hexagonal Ti$_2$Ge (#189)
functional: DFT (r2SCAN)
volume: 16.3 Å³ per atom